Computed values

Calculations on Sm2(O2)3 (R-3c) with HSE06 hybrid DFT (remark: 4f levels left out) yield a calculated minimum direct band gap of 5.66 eV.
Calculations on Fe2Cu2Sr2Ba2O9 (P4/mmm) with r2SCAN meta-GGA yield a calculated minimum direct band gap of 1.05 eV.
With HSE06 hybrid DFT, we obtain for TlCsF3 (R-3) a calculated minimum direct band gap of 3.98 eV.
Calculations on Cs3Cu3Sb2 (R-3m) with HSE06 hybrid DFT yield a calculated minimum direct band gap of 1.94 eV.
With HSE06 hybrid DFT, we obtain for CaSO4 (I-42m) a calculated minimum direct band gap of 8.40 eV and a ρ of 2.96 g/cm3. In the lab, CaSO4 (orthorhombic, Cmcm) shows a density of 2.96 g/cm³ (298 K).
With HSE06 hybrid DFT, we obtain for HoO(OH) (R3m) (remark: 4f levels left out) a calculated minimum direct band gap of 6.62 eV.
With r2SCAN meta-GGA, we obtain for TlNaS2 (I-42d) a calculated minimum direct band gap of 1.46 eV.
With HSE06 hybrid DFT, we obtain for MnNiS2 (Cm) a calculated minimum direct band gap of 2.58 eV and a ρ of 3.99 g/cm3.
With HSE06 hybrid DFT, we obtain for Ir2RhTe3Cl3 (C2/m) a calculated minimum direct band gap of 1.74 eV.
With HSE06 hybrid DFT, we obtain for Lu2NaHF6 (C2/m) a calculated minimum direct band gap of 6.63 eV, a ρ of 6.33 g/cm3 and a decomposition energy (negative if stable) of 35 meV per atom.
Calculations on potassium heptafluoroprotactinate(V) (C2/c) with HSE06 hybrid DFT yield a calculated minimum direct band gap of 6.36 eV.
With r2SCANh, we obtain for CuGaGe2N4 (I-4) a calculated minimum direct band gap of 1.62 eV, a ρ of 6.30 g/cm3 and a decomposition energy (negative if stable) of 59 meV per atom.
With r2SCAN+U, we obtain for MnCoO2 (Pna2_1) a calculated minimum direct band gap of 0.68 eV.
With HSE06 hybrid DFT, we obtain for VYNaO4 (P-42_1m) a calculated minimum direct band gap of 3.32 eV and a ρ of 4.47 g/cm3.
Calculations on LaLiB2O5 (C222_1) with HSE06 hybrid DFT yield a calculated minimum direct band gap of 7.08 eV.
With HSE06 hybrid DFT, we obtain for VKCl3 (P-1) a calculated minimum direct band gap of 4.41 eV.